First-principles data

| formula | space group | theory | remark | energy of formation [eV per atom] |
|---|---|---|---|---|
| SnIn$_4$Au$_2$ | No. 107 | OFR2 | doubtful: it includes the strain energy of another functional's geometry | -0.05 |
| FeTeMoO$_6$ | No. 18 | r2SCAN+rVV10 | not the ground state | -1.63 |
| Rb$_2$N$_2$F | No. 12 | PBEsol | - | -1.16 |
| SrAs$_4$O$_6$Br$_2$ | No. 139 | r2SCAN | doubtful: it includes the strain energy of another functional's geometry | -1.16 |